Formula  Symmetry  Method  Remark  Electron mean free path at 295 K, as ρλ over the phonon-limited resistivity (along a) [nm]  Electron mean free path at 295 K, as ρλ over the phonon-limited resistivity (along b) [nm]  Electron mean free path at 295 K, as ρλ over the phonon-limited resistivity (along c) [nm]  Current-weighted electron mean free path at 295 K (along a) [nm]  Current-weighted electron mean free path at 295 K (along b) [nm]  Current-weighted electron mean free path at 295 K (along c) [nm]
CaNiIn4  Cmcm  PBEsol + Boltzmann transport  the same calculation in r2SCAN missed its lab check  13.0  10.7  11.4  13.8  11.5  12.4